Calculated properties

Crystal; Space group; System; Theory; Remark; Result
CaAg2GeF8; Cmmm; neutral Ge-on-Ag antisite, 24-atom cell; HSE06; doubtful: a hybrid seldom loses a moment, so this one has probably kept a false state from its start; "computed largest E_g near the Fermi energy 2.460 eV; computed HOMO-LUMO energy gap ΔE_HL 0.000 eV; total magnetization of the cell 0.000 μB; maximum site-projected spin moment 0.000 μB"
rhombohedral InAl3P2As2; R3m, no. 160; -; v2-sregTM; -; "computed largest E_g near the Fermi energy 1.497 eV; computed HOMO-LUMO energy gap ΔE_HL 1.497 eV"
hafnium pentatelluride; -; neutral missing Te atom (VTe) (site 2 of 5) in a sheet, 30-site supercell; HISS; -; "computed largest E_g near the Fermi energy 0.683 eV; computed HOMO-LUMO energy gap ΔE_HL 0.683 eV"
CaMg2S3; Immm; neutral Cu interstitial, 30-atom cell; PBEsol; -; "computed largest E_g near the Fermi energy 2.700 eV; computed HOMO-LUMO energy gap ΔE_HL 0.000 eV"